Simulation summary

rhombohedral Ba3 S4 Zn1 (space group R-3c, No. 167) by r2SCAN -> harmonic mean of the directional hole effective masses 0.696 m_0
rhombohedral Au1 Ba2 Br1 O2 (space group R-3m, No. 166) by r2SCAN (remark: doubtful) -> harmonic mean of the directional hole effective masses 4.527 m_0
ordered cubic perovskite Pb2InNbO6 by PBEsol (remark: doubtful) -> harmonic mean of the directional hole effective masses 1.602 m_0
fergusonite GdNbO4 by PBEsol -> harmonic mean of the directional hole effective masses 1.615 m_0, largest single-site spin moment (m_max) 6.874 μ_B
Ba2Cu2Cd2Te5 (space group C2/m) by PBEsol -> harmonic mean of the directional hole effective masses 0.240 m_0, VRH shear modulus G 16.43 GPa, Hill Young's modulus E_H 42.18 GPa, Poisson's ratio ν_H in the Hill approximation 0.284, v_L (polycrystal) 2.935 km s⁻¹
cubic Mg1 O1 (space group Pm-3m, No. 221), 8 GPa by WC -> harmonic mean of the directional hole effective masses 1.106 m_0
InGaZnO4 (space group R3m), +3% biaxial strain in the (11-20) plane, other dimensions held by BLYP -> harmonic mean of the directional hole effective masses 0.794 m_0, E_strain 20.93 meV per atom, avg. in-plane stress (+ = tension) 8.196 GPa
tetragonal ordered Mg0.25Cd0.25Hg0.5Se (space group I-42m, No. 121) by PBEsol (remark: doubtful: the gap is so narrow that the bands may be inverted) -> harmonic mean of the directional hole effective masses 0.081 m_0
triclinic ordered OsSbTe0.5S0.5 (space group P-1, No. 2), ε_[010] = -3.6%, uniaxial by PBEsol -> harmonic mean of the directional hole effective masses 0.647 m_0, E_strain 17.97 meV per atom, uniaxial stress (tension positive) -7.888 GPa
α-CF4 (space group C2/c), at 0.5 GPa by HSE06+D3 (remark: doubtful: two programs disagree under rVV10) -> harmonic mean of the directional hole effective masses 8.261 m_0
tetragonal Ca1 Na2 Se4 Si1 (space group I-42m, No. 121) by WC -> harmonic mean of the directional hole effective masses 0.848 m_0
vacancy-ordered double perovskite Rb2SeBr6 (space group Fm-3m), -2.4% uniaxial strain along [111] by LDA (remark: doubtful) -> harmonic mean of the directional hole effective masses 1.176 m_0